DFT results

compound	system	functional	remark	activation barrier from the adsorbed reactant [eV]
reaction chain-C6* → CCCCC* + C* on Si-terminated tetragonal WSi2(112)	chain-C6: a chain of bare carbon atoms	r²SCAN+rVV10//rev-vdW-DF2	the same calculation in rev-vdW-DF2 missed its lab check; the surface itself rearranges; only an estimate, as no saddle converged	2.01